Calculated properties

| formula | symmetry | case | theory | result |
|---|---|---|---|---|
| ilmenite-type lithium metaarsenate | R-3 | +1.6% (0001) biaxial strain, out-of-plane dimension fixed | PBEsol | mean distance to the nearest neighbour 1.888 Å; shortest distance from As to its first shell of neighbours 1.855 Å; longest distance from As to its first shell of neighbours 1.882 Å |
| Nb3Au | Pm-3n | +4.5% uniaxial strain along [110], other dimensions held | PBEsol | mean distance to the nearest neighbour 2.688 Å; shortest distance from Nb to its first shell of neighbours 2.585 Å; longest distance from Nb to its first shell of neighbours 3.301 Å |